- fluorinated m-HfO₂(1̄11) with 18.3 F/nm², reaction Hf(NMe2)* + 3 F* → Hf vacancy + HfF3(NMe2)(g) at a top Hf atom (originally bonded to 6 F; already out on the surface, 6.3 Å from its lattice site), on a reconstructed surface, cell area 1.31 nm²: RPBE//r2SCAN+rVV10 (remark: not checked against measurements; includes a rearrangement of the surface; the surface has many rebuilt forms, and lower ones may exist; the surface is metastable, as it has a lower form) E_des of the etch product 0.27 eV
- clean β-Ga₂O₃(010), reaction GaCl3(NMe3)2* + 3 H* (on O) → Ga vacancy holding 3 H + GaCl3(NMe3)2(g) at a top Ga atom (originally bonded to 3 O), A = 1.37 nm² per surface cell: rev-vdW-DF2//r2SCAN+rVV10 (remark: not checked against measurements; a state may be metastable; the surface is metastable, as it has a lower form) E_des of the etch product 1.95 eV